Computed values

Formula	Case	Theory	Remark	Result
the reaction CH3CH* → CH3C* + H* on Si-terminated NbSi2(10-12)	-	rev-vdW-DF2	this method missed its lab check	Ea from the adsorbed reactant 0.48 eV
gaseous BHMeCl⁻	doublet, anion of: chloro(methyl)borane	ωB97X-D3(BJ)	the ion is at best metastable	Hirshfeld spin population on the methyl ligand 0.14; Hirshfeld ρs(Cl) 0.10
Si–O bond cleavage in SiF₃-OSiH₃ (SiO₂ cluster model) by HF with acetic acid in aqueous solution	3 further explicit waters, etchant at 1 mol/L, its parts already together, associative path	ωB97M-V/SMD//B3LYP-D4	this method missed its lab check	Gibbs energy of activation at 25 °C taken as the largest increase from the reactants or any preceding minimum 28.0 kJ mol⁻¹; log10 of the reaction rate per bond in 1/s from the Eyring equation at 25 °C with the preassociated etchant complex at 1 M 7.9
gas-phase dissociative electron attachment e⁻ + HfMe3 → HfMe2 + CH3⁻	-	PBE0-D3(BJ)//ωB97X-D3(BJ)	not checked against measurements; the spin-orbit correction may lower a closed shell slightly too much	thermodynamic energy threshold E_thr at 0 K 3.21 eV
Al(CH3CH(CH2)CH3)F2 adsorbed on Al-terminated γ-TiAl(110)	-	rev-vdW-DF2	-	adsorption zero-point energy difference, adsorbed minus free state -0.01 eV; total net Bader charge summed over the adsorbate atoms -1.05 e; change in work function due to adsorption of one adsorbate per 1.37 nm² 0.16 eV; highest unscaled harmonic adsorbate frequency ω_max 2992 cm⁻¹
(2×1)-reconstructed Si(100) surface with each dimer atom capped by one H	C atom (in C2H6Al; bonded to 3 H and Al; one of 2 alike) of the adsorbed product of the step Si-H* + AlMe3 → Si-AlMe2* + CH4, coverage 0.85 per nm²	HSE06 ΔSCF on r2SCAN+rVV10 geometries	not checked against measurements; the product may have lower forms	ΔBE(C 1s) vs. C bonded to 3 H and Al in AlMe3(g) -0.93 eV
the gas-phase dissociative electron attachment e⁻ + IrH(PF3)2 → IrH(PF3) + PF3⁻	-	B2GP-PLYP-D3(BJ)//ωB97X-D3(BJ)	not checked against measurements	thermodynamic energy threshold E_thr at 0 K 2.40 eV
polar orthorhombic HfO₂ (space group Pca2_1) with 6.25% of the cations replaced by Sc and 6.25% by Ta	stress-free, one quasi-random Hf28Sc2Ta2O64 cell, uniform polarization reversal with the polar and spacer layers swapping roles	r2SCAN+rVV10	-	cell volume per cation at the saddle point 34.92 Å^3; calculated band gap (at the transition state) 4.69 eV